Heusler MnCo₂Sb, at 3 GPa by CHGNet 0.3.0 (machine-learned potential) → atomic volume 13 Å^3/atom